Calculated properties

We ran rev-vdW-DF2 on EtCOOH adsorbed on bare β-Mo2N(001) (coverage 0.69 per nm², intact) (remark: the same calculation in r2SCAN+rVV10 missed its lab check; the surface is metastable, as it has a lower form) and found that its adsorption energy (negative if bound) is -1.70 eV.
When a free-standing wire, 0.57 nm across and running along [111], of cubic RhAl (rhodium aluminide) (space group Pm-3m) (10 atoms per repeat, as Al5Rh5) is calculated with RPBE on rescaled r²SCAN geometries (remark: this method missed its lab check on elements' work functions; counted from a Fermi level inside its gap), the electron work function is 4.34 eV.
We ran transition-state theory on HSE06-D3(BJ)//r²SCAN+rVV10 on the reaction O-H* + Hf(NMe2)4 → O-Hf(NMe2)3* + HNMe2 (Hf(NMe2)4 = tetrakis(dimethylamido)hafnium) at a full inhibitor layer of chlorotrimethylsilane (bound by SiMe3Cl + H* → SiC3H9* + HCl; 2.5 per nm²), less one molecule per cell, on OH-terminated amorphous HfO2 (6.7 OH nm⁻²) (1.19 nm² cell, gas at 10 Pa) (remark: not checked against measurements; from a constrained structure, not a true saddle; one patch of a glass that a learned potential made; with estimated vibrations) and found that its kB T² d ln k/dT for the reaction from the adsorbed state at 250 °C is 0.06 eV, its log10 of the rate constant from the adsorbed state in s⁻¹ at 250 °C is 9.3, its log10 of the backward rate constant (s⁻¹) at 250 °C is 11.5 and its log10 of the probability of reaction per gas-surface collision at 250 °C is 0.0.
When interstitial H in amorphous Ga-Zn-O with an Ga/Zn atomic ratio of 1/2 (156-atom sample no. 2, Fermi level at the conduction band minimum, against ½H2) is calculated with HSE06 (relaxed in HSE06) (remark: a learned potential made the glass; not checked against measurements; includes a lasting rearrangement of the glass), the E_form at the most stable site (OH beside 2 trapped e⁻, q = -1) is 0.21 eV.
When Ru5 cluster adsorbed on clean NiAl(110) (lowest form found, unreacted with the surface) is calculated with RPBE (remark: the same calculation in r2SCAN+rVV10 missed its lab check), the Eb/n relative to isolated adatoms (positive = attractive) is 0.78 eV, the energy required to detach a single atom from the cluster onto the bare surface as an isolated adatom is 0.94 eV, the formation energy per atom relative to the bulk metal is 1.30 eV, the cohesive energy per atom of the adsorbed cluster, including its bonding to the surface, vs. free atoms (positive = bound) is 4.68 eV and the dissociation energy into adsorbed 3-atom and 2-atom clusters is 2.01 eV.
When a free-standing wurtzite (P6_3mc) ZnO(11-20) slab with 10 cation layers (with 1 × (O replaced by NH) on each face per 29 Å² cell) is calculated with r²SCAN+rVV10 (remark: not checked against measurements), the cation Bader charge averaged over cation layer 1 on both sides (layer 1 = outermost) is 1.15 e, the cation Bader charge averaged over cation layer 2 on both sides (layer 1 = outermost) is 1.24 e, the cation Bader charge averaged over cation layer 3 on both sides (layer 1 = outermost) is 1.26 e, the cation Bader charge averaged over cation layer 4 on both sides (layer 1 = outermost) is 1.27 e and the cation Bader charge averaged over cation layer 5 on both sides (layer 1 = outermost) is 1.27 e.
When bis(ethylcyclopentadienyl)ruthenium adsorbed on a full inhibitor layer of butanethiol (bound by BuSH + OH* → C4H9S* + H2O; 5.7 per nm²), less one molecule per cell, on wurtzite-structure (B4) CoO(0001) with 5.7 bridging OH per nm², standing in for the native oxide of cobalt (1.40 nm² cell) is calculated with transition-state theory on r²SCAN+rVV10 (remark: not checked against measurements; with estimated vibrations), the log10[k_des,mol (s⁻¹)] at 150 °C is 12.3.
When tetrakis(tert-butoxo)hafnium adsorbed on a full inhibitor layer of trimethoxy(propyl)silane (bound by Si(nPr)(OMe)3 → SiC5H13O2* + CH2O* + ½ H2; 2.0 per nm²), less one molecule per cell, on clean (110) facet of W (1.48 nm² cell) is calculated with r²SCAN+rVV10 (remark: the reference layer relaxed to a lower form), the nearest-neighbour distance from the molecule's H to surface W is 2.46 angstrom, the height of the precursor Hf atom above the topmost heavy atom of the undisturbed layer is 1.5 angstrom and the adsorbate net charge from Bader analysis is -0.06 e.
We ran r²SCAN+rVV10 on the band of the O-H stretch of OH bonded to Si (2 modes per cell) at the reacting site before the step Hf-O-H* + HfCl4 → Hf-O-HfCl3* + HCl (earlier: HfCl4 binds at O-H and loses Cl as HCl, then H2O replaces the grafted group's Cl with OH, releasing HCl (three times)) on α-cristobalite SiO2(101) surface with 4.9 single silanol groups per nm² (1.6 nm² cell) and found that its ⟨d⟩ of the stretching bonds is 0.963 angstrom and its Cartesian force constant of the bonded pair projected onto the bond axis is 49.2 eV/Å².
When the gas-phase reaction [YH3]2 → 2 YH3 is calculated with a collision-limit estimate on CCSD(T)//PBE0-D3(BJ) (remark: not checked against measurements), the log10 of the upper-bound first-order rate constant (s⁻¹) in the high-pressure limit at 200 °C is -11.9, the log10 of the upper-bound first-order rate constant (s⁻¹) in the high-pressure limit at 300 °C is -6.4 and the log10 of the upper-bound first-order rate constant (s⁻¹) in the high-pressure limit at 400 °C is -2.6.
We ran HSE06 on C_O–F_O in monoclinic HfZrO4 (HZO) (space group Pc) (an ordered alloy, in its lowest form at each charge) (remark: the supercell may bias an open shell's anisotropy; not checked against measurements) and found that its P_min (q = -2, EF at VBM), lowest principal value of the elastic dipole tensor Pij (P > 0 for expansion) is 4.7 eV, its intermediate principal value of the force dipole tensor (elastic dipole, positive for dilation of the crystal) in the -2 charge state, EF at the valence band top is 16.2 eV and its highest elastic dipole principal value for the defect with charge -2, Fermi level at the top of the valence band (expansion positive) is 21.1 eV.
When a Ga atom (neighbours O at 1.87, 1.89 and 1.89 Å; nearest metal Ga at 2.72 Å; 1.98 Å from the defect) with the most spin in its sphere at an O vacancy holding one H (charge 0; as H on metal; the missing O was bonded to 3 Ga; nearest metals Ga at 1.7 Å, Ga at 2.0 Å, Ga at 2.1 Å, Ga at 3.4 Å and Ga at 3.6 Å) in amorphous In-Ga-Zn oxide (In:Ga:Zn = 1:3:2) is calculated with LAK on r²SCAN geometries (remark: not checked against measurements; a learned potential made the glass; the isotropic part lacks core polarization; this form is never the stable one in HSE06), the ⁶⁹Ga isotropic HFC constant is 1775 MHz, the smallest-magnitude ⁶⁹Ga A-tensor principal value is 1705 MHz, the principal value of A(⁶⁹Ga) with the second-largest magnitude is 1710 MHz and the largest-magnitude principal value of the ⁶⁹Ga hyperfine tensor is 1910 MHz.
We ran ωB97M-V//ωB97X-D3(BJ) on gaseous TiS (name: titanium monosulfide) (remark: not checked against measurements; spin-contaminated) and found that its AEA is 1.46 eV and its vertical electron detachment energy of the anion is 1.50 eV.
When the aqueous cleavage of the Ti-N bond of Ti(OOH)(OH)2-NHTi(OH)3 (a cluster model of titanium nitride in peroxide) by acid hydrolysis with H3O⁺ (3 further explicit waters, etchant at 1 mol/L, hydrolysis) is calculated with LC-ωPBE-D3(BJ)/SMD//B3LYP-D4 (remark: this method missed its lab check; the metal has fewer neighbors than in many solids, so may react far more easily than its film; the metal may hold too few waters; ωB97M-V's barriers on metals are below measured ones; forms with a further bridge, which can be much lower, were left out), the activation free energy at 25 °C (largest rise from the reactants or any earlier minimum) is 37.9 kJ/mol and the log10(k_Eyring/s⁻¹) per bond at 25 °C with 1 mol/L etchant is 6.2.
When a shorted capacitor of tetragonal (P4mm) KNbO3 (001) between IrO2-ended SrIrO3(001) electrodes (17 cation planes thick, ending in KO, cubic perovskite SrIrO3 strained to fit the film, abrupt single-domain model, at the interface that the polarization points toward) is calculated with r²SCAN+rVV10 (remark: not checked against measurements), the number of contacts per unit area between film O and electrode Ir atoms is 6.3 per nm², the shortest distance from a film oxygen atom to an electrode iridium atom is 1.97 angstrom, the mean contact distance d(O_film–Ir_electrode) is 1.97 angstrom, the number of contacts per unit area between film K and electrode O atoms is 25.4 per nm², the shortest distance from a film potassium atom to an electrode oxygen atom is 2.89 angstrom and the mean contact distance d(K_film–O_electrode) is 2.89 angstrom.
We ran r²SCAN+rVV10 on a polar o-phase (Pca21) ZrO2 (011) film with 8 layers of metal ions and vacuum on both sides (polar axis c, in-plane lattice relaxed, with areas as cut, with 1 × (OH⁻ added on the positive face and H⁺ added on the negative face) per 38 Å² cell) (remark: not checked against measurements) and found that its avg. cation Bader charge, cation layer no. 1 from positive polar face is 2.62 e, its avg. cation Bader charge, cation layer no. 2 from positive polar face is 2.66 e, its avg. cation Bader charge, cation layer no. 3 from positive polar face is 2.67 e, its avg. cation Bader charge, cation layer no. 4 from positive polar face is 2.67 e, its avg. cation Bader charge, cation layer no. 5 from positive polar face is 2.68 e and its avg. cation Bader charge, cation layer no. 6 from positive polar face is 2.67 e.
When 6L MoS2 (AbA/BcB/CaC/AbA/BcB/CaC) (sites lettered from the bottom, anions in capitals) is calculated with r²SCAN+rVV10, the interlayer distance between the facing atomic planes of layers 1 and 2 from the bottom is 3.104 angstrom, the interlayer distance between the facing atomic planes of layers 2 and 3 from the bottom is 3.094 angstrom, the interlayer distance between the facing atomic planes of layers 3 and 4 from the bottom is 3.092 angstrom, the interlayer distance between the facing atomic planes of layers 4 and 5 from the bottom is 3.095 angstrom and the interlayer distance between the facing atomic planes of layers 5 and 6 from the bottom is 3.104 angstrom.
When the gas-phase dissociative electron attachment e⁻ + GeMe3(SiMe3) → GeMe3⁻ + SiMe3 is calculated with B2GP-PLYP-D3(BJ)//ωB97X-D3(BJ) (remark: not checked against measurements), the reaction threshold energy from thermochemistry at 0 K is 2.12 eV.
When HF + SiF2(OH)(CH2SiH3) → SiH3(CH3) + SiF3(OH) (in water) (undissociated molecules at 1 mol/L in pure water, no explicit solvent) is calculated with PBE0-D3(BJ)/SMD//B3LYP-D4 (remark: checked against only a few measurements; the continuum hydrates HF too weakly), the change in Gibbs energy on reaction at 25 °C is -102.5 kJ/mol.
When the loss of H⁺ from [Zn(HSO4)(H2O)5]⁺ to give [Zn(SO4)(H2O)5] in water (ligand, in any protonation state: sulfate) is calculated with PBE0-D3(BJ)/SMD//B3LYP-D4 with no outer waters and a literature proton hydration energy (remark: the same calculation in ωB97M-V/SMD missed its lab check; the method's mean absolute error on like measurements is 4.1 log units), the −log₁₀ Ka (T = 25 °C) is -1.0.
When one Cu atom on free-standing monolayer 1H-WSe2 with two neighbouring empty Se columns (where it lands, in a periodic sheet of 77 atoms) is calculated with HSE06+rVV10 on r²SCAN+rVV10 geometries, the HOMO energy relative to the vacuum level on the atom's side is -5.29 eV and the E_LUMO vs. vacuum level on the side with the atom is -4.47 eV.
We ran HSE06 on r²SCAN geometries on cubic Ge (germanium) (space group Fd-3m) (in biaxial tension in (110), equal strains in the plane, free along its normal) (remark: on a coarse k-mesh that may miss the band edges) and found that its bandgap at the r2SCAN peak stress is 0.00 eV.
We ran RPBE on r²SCAN geometries on an extra Ru atom in amorphous Ta50C25N25 (relaxed from the largest voids, mean over sites) (remark: not checked against measurements; a learned potential made the glass; the glass settled further at some sites) and found that its dissolution energy relative to bulk Ru is 0.44 eV.
We ran HSE06 on the Mo_Te–V_Te complex with the vacancy across the layer in free-standing monolayer 2H-MoTe2 (remark: such values missed their lab check) and found that its (2+/+) double donor level above the valence band is -0.46 eV, its (2+/+) double donor level below the conduction band is 2.03 eV, its (+2/+1) charge transition level relative to the vacuum level is -5.67 eV, its (+/0) donor level above the valence band is 0.35 eV, its (+/0) donor level below the conduction band is 1.22 eV and its (+1/0) charge transition level relative to the vacuum level is -4.86 eV.